Simulation summary

SrAg₂AlSe₄ (I222); PET-OMat-S (machine-learned potential); heat of formation -0.8 eV/atom
FeIn₄ (Im3̄m); DFT (LDA); heat of formation 0.0 eV/atom
Sc2N3 (P-3m1); DFT (LDA) (remark: doubtful: it relaxed to a cell whose proportions differ from the given one's by over 8%); heat of formation -0.8 eV/atom
HgBr3 (C2); DFT-HSE06 (remark: doubtful: it includes the strain energy of another functional's geometry); heat of formation -0.5 eV/atom
YNi5Al2 (I4/mmm); RPA@r²SCAN; heat of formation -0.4 eV/atom
WTiSeS₃, atomically thin sheet; DFT-HSE06 (remark: doubtful: it includes the strain energy of another functional's geometry); heat of formation -0.9 eV/atom
Lu2SbTe (Fd-3m); DFT-PBEsol; heat of formation -1.1 eV/atom
Zn₂SnSe₄ (I4̄2m); DFT-PBEsol; heat of formation -0.5 eV/atom
Pt₄Ge (P1̄); optPBE-vdW (remark: doubtful: it includes the strain energy of another functional's geometry); heat of formation -0.1 eV/atom
ZnTi₂O₄ (Cmcm); DFT-PBEsol; heat of formation -2.5 eV/atom
Co₃PtPdNi₇ (Pmmm); DFT-PBEsol; heat of formation 0.0 eV/atom
Mg₃Cu₃Bi₄ (P4̄3m); PET-OMat-S (machine-learned potential); heat of formation 0.2 eV/atom
ordered Cd₀.₄Hg₀.₆S₀.₄Te₀.₆ (Imm2); DFT-PBEsol; heat of formation -0.1 eV/atom
Y₂Au₅P₂ (P4/mmm); TM (remark: doubtful: it includes the strain energy of another functional's geometry); heat of formation -0.5 eV/atom
MoCu₃Te₄ (P4̄3m); DFT-r2SCAN (remark: doubtful: a missing or small moment may come from starting with too little spin, or none); heat of formation -0.1 eV/atom
Ti4C3Sb (R-3m); DFT-r2SCAN; heat of formation -0.9 eV/atom